Q: What does HSE give for orthorhombic GeO$_{16}$Ti$_{7}$ in Pmmm?
A: The magnetic moment is 0.00 μB/atom.

Task: estimate the HSE06+D3 result for rhombohedral Bi$_{2}$F$_{4}$S in R$\bar{3}$m.
Answer: E$_{form}$ -1.91 eV/atom

Q: What does r2SCAN+rVV10 give for triclinic Ca$_{2}$O$_{8}$PdV$_{2}$ in P$\bar{1}$?
A: The magnetic moment is 0.00 μB/atom.

Task: estimate the r²SCAN result for orthorhombic PbSc$_{2}$Te$_{4}$ in Pnma (temperature: 300).
Answer: lattice thermal conductivity κ$_{L}$ in the c direction at 300 K from the phonon BTE with the r2SCAN functional 0.35 W/(m K)

Q: What does r2SCAN+U give for monoclinic ClCrGaO$_{4}$V in C2/m?
A: The E$_{form}$ is -2.18 eV/atom.

Q: What does r²SCAN give for the (103) surface of ScMnCo4Al2 in I41/amd?
A: The surface formation energy is 2.23 J m-2.

Q: What does r²SCAN give for the (11$\bar{2}$0) face of rhombohedral Mo$_{3}$V$_{2}$ in R$\bar{3}$m?
A: The surface formation energy is 3.01 J m-2.

Task: estimate the HSE result for monazite-type calcium sulphate in P2$_{1}$/c.
Answer: computed direct band gap 7.87 eV

Task: estimate the r²SCAN result for the (11-28) surface of Nb3VB8 in P6/mmm.
Answer: surface formation energy 2.14 J m-2

Experiment gives Cl2O5Sb4 (P21/c) a formation enthalpy of -350 kcal/mol.
Task: estimate the r2SCAN+rVV10 result for monoclinic Cl$_{2}$O$_{5}$Sb$_{4}$ in P2$_{1}$/c.
Answer: E$_{form}$ -1.41 eV/atom

Q: What does r2SCAN+rVV10 give for the (001) face of tetragonal Co$_{2}$Hf$_{2}$SnTe in P$\bar{4}$m2 (no spin) (remark: may be polar)?
A: The surface formation energy is 2.35 J m-2.

Task: estimate the GGA-PBEsol result for Zr3NiAl2N in Fd-3m.
Answer: computed bandgap energy 0.00 eV